Computed values

Compound & System & Theory & E$_{vac}$ − E$_{F}$ [eV] \\
\hline
TaMo & (010) film, about 9 Å thick ({110} on the underlying cubic axes), with Nb for the outermost Ta & PBEsol & 4.62 \\